Calculated properties

Crystal  Space group  Method  Formation energy [eV/atom]  expt.
hexagonal SnO2  P6_322, hexagonal  PBEsol  -1.31  SnO2 (P42/mnm): formation enthalpy -577.6 kJ/mol (298 K)